Computed values

Calculations on LaH2 in Fm-3m (in the LuH2 lattice) with GGA-PBEsol yield a calculated electronic band gap of 0.00 eV.

With GGA-PBE, we obtain for a nanosheet of TiS2 (remark: doubtful: the gap is so narrow that the bands may be crossed or inverted) a calculated electronic band gap of 0.06 eV.